When orthorhombic titanium niobium carbide Ti3NbC4 (Cmmm) is calculated with r2SCAN, the Ti 3d orbital occupancy per atom is 2.7, the Nb 4d orbital occupancy per atom is 3.9, the C 2p orbital occupancy per atom is 3.3 and the DOS-weighted average of E − E_F over occupied C 2p states is -3.66 eV.
When K4IrO4 (C2/m) is calculated with r2SCAN, the K 3p orbital occupancy per atom is 5.9, the centre of gravity of the occupied K 3p states with respect to the top of the valence band is -13.82 eV, the Ir 5d orbital occupancy per atom is 6.6, the centre of gravity of the occupied Ir 5d states with respect to the top of the valence band is -3.83 eV, the O 2p orbital occupancy per atom is 5.0 and the centre of gravity of the occupied O 2p states with respect to the top of the valence band is -2.90 eV.
When monoclinic sodium mercury selenide Na4HgSe3 (Cc) is calculated with r2SCAN+rVV10, the Hg 5d orbital occupancy per atom is 9.9, the centre of gravity of the occupied Hg 5d states with respect to the top of the valence band is -6.29 eV, the Se 4p orbital occupancy per atom is 5.2 and the centre of gravity of the occupied Se 4p states with respect to the top of the valence band is -1.16 eV.
When tetragonal Ti-Co-Zn compound TiCo4Zn3 (I4/mmm) is calculated with r2SCAN, the Ti 3d orbital occupancy per atom is 3.1, the DOS-weighted average of E − E_F over occupied Ti 3d states is -1.96 eV, the Co 3d orbital occupancy per atom is 8.0, the DOS-weighted average of E − E_F over occupied Co 3d states is -1.80 eV, the Zn 3d orbital occupancy per atom is 9.9 and the DOS-weighted average of E − E_F over occupied Zn 3d states is -7.09 eV.